Calculated properties

formula & space group & method & DOS at E_F [per eV per atom] \\
\hline
CaZrCu4Al2 & P-6m2 & DFT (r2SCAN) & 0.46 \\
ScCu2As2 & P-3m1 & DFT (r2SCAN) & 0.40 \\